germanium diiodide in No. 166, Te replacing I (site 2 of 3), 4.17% Te / optPBE-vdW (remark: doubtful: the moment doesn't fit the electron count, so bands are partly filled on this k-mesh) / total spin moment per cell: 0.778 μB / largest local magnetic moment (spin contribution): 0.152 μB
L21 Co<sub>2</sub>FeAl, W replacing Al, 1 in 8 / HSE06 hybrid DFT (remark: doubtful: it includes the strain energy of another functional's geometry) / substitution energy: 0.69 eV
FrK<sub>2</sub>As (110) in No. 225, 8.8 Å film / r2SCAN meta-GGA / average distance from each atom to its closest neighbor: 3.468 Å / slab thickness between the outermost nuclei: 6.588 Å / minimum nearest-neighbour distance: 3.373 Å
α-silicon nitride, Nb replacing Si (site 2 of 2), 1 in 24 / optB86b-vdW / total spin moment per cell: 1.001 μB
Rb2PoCl6 in I4/m, (101) surface, 11.9 Å film / HSEsol / electron affinity (EA): 3.15 eV
Zn2SeTe in P-4m2, Cl substituting for Se, 1 in 8 / DFT (PBEsol) / calculated largest eigenvalue gap in the neighborhood of the Fermi level: 0.868 eV / calculated HOMO-LUMO gap: 0.000 eV; vs experimental value: undoped ZnSe0.5Te0.5 (alloy, F-43m): band gap 2.12 eV
CdHg2Zn3S6 in P3m1, In substituting for Zn (site 1 of 3), 1 in 12 / r2SCAN meta-GGA (remark: doubtful) / substitution energy: 1.10 eV
hafnium germanate in No. 141, Ga replacing Ge, 1 in 8 / r2SCAN+D3(BJ)-ATM / total spin moment per cell: 1 μB / largest local magnetic moment (spin contribution): 0.135 μB
Ti2VGe2 in P4/mbm, (101) surface, 7.7 Å film / rev-vdW-DF2 / near-Fermi-level density of states (DOS, window half-width ≈ 0.2 eV): 0.855 states/eV per atom
In<sub>3</sub>AsSb<sub>2</sub> in No. 8 / SOGGA / near-Fermi-level density of states (DOS, window half-width ≈ 0.4 eV): 0.406 states/eV per atom
Ba<sub>2</sub>CaMoO<sub>6</sub> (010) in No. 12, 8.8 Å film / HSE12s+SOC (remark: doubtful: it includes the strain energy of another functional's geometry) / surface energy: 1.01 J m⁻²
UPt in Cmcm / DFT (PBEsol) / near-Fermi-level density of states (DOS, window half-width ≈ 0.2 eV): 2.192 states/eV per atom / mean magnitude of the group velocity on the Fermi surface: 1.323 10⁵ m/s / spin polarization around the Fermi energy: 42.40 %